Calculated properties

With LAK on r2SCAN geometries, we obtain for a Ga atom (bonded to 4 O; 3.20 Å from the defect) at an O vacancy holding one H (charge +1; as H on metal; the missing O was bonded to 3 In; nearest metals In at 2.0 Å, In at 2.1 Å, In at 2.3 Å, Zn at 3.1 Å and In at 3.1 Å) in amorphous InGaZnO4 (remark: such values missed their lab check; a learned potential made the glass) a quadrupole coupling C_Q of ⁷¹Ga of -16.1 MHz.
Calculations on a Ga atom (bonded to 5 O; 3.66 Å from the defect) at interstitial H (charge -1; as H on metal; nearest metals Ga at 1.6 Å, Ga at 1.9 Å, Ga at 2.8 Å, Ga at 2.9 Å and Ga at 2.9 Å) in amorphous Ga2O3 with LAK on r2SCAN geometries (remark: such values missed their lab check; a learned potential made the glass; usually not the lowest form at this charge) yield a quadrupole coupling C_Q of ⁷¹Ga of -13.1 MHz.